formula & case & theory & result \\
\hline
prereaction complex for the ligand exchange TaBr$_{5}$(g) + SiH(CH$_{3}$)$_{3}$(g) → TaHBr$_{4}$(g) + SiBr(CH$_{3}$)$_{3}$(g) & multiplicity: singlet & ωB97X-D3(BJ) & Si-Br distance (bond that the reaction forms) 3.72 Å; Si-Br Mayer bond order (bond that the reaction forms) 0.00 \\
the reactant complex of the gas-phase protolysis SiBr2(NH2)2 + NH3 → SiBr(NH2)3 + HBr & singlet & ωB97X-D3(BJ) & Si-Br distance (bond that the reaction breaks) 2.41 Å; Si-Br Mayer bond order (bond that the reaction breaks) 0.84; H-N distance (bond that the reaction breaks) 1.02 Å; H-N Mayer bond order (bond that the reaction breaks) 0.93; Si-N distance (bond that the reaction forms) 1.91 Å; Si-N Mayer bond order (bond that the reaction forms) 0.76 \\